Computed values

Within r²SCAN, Sr6NiZn in Amm2 is found to have a total magnetic moment per atom of 0.04 μB/atom.